Within r2SCAN+rVV10, a surface Hf atom (bonded to 5 O, and to F of the adsorbate; 1.1 Å below the adsorbate-free surface's top heavy atom) beside reacted F2 (split into 2 × F (on Hf)) on bare monoclinic HfO2(-111) (coverage 0.76 per nm²) (remark: other products may be lower) is found to have a Hf-O bond length (min) of 2.02 Å, a largest bond length d(Hf–O) of 2.26 Å and a d(Hf–F_ads) of 2.05 Å.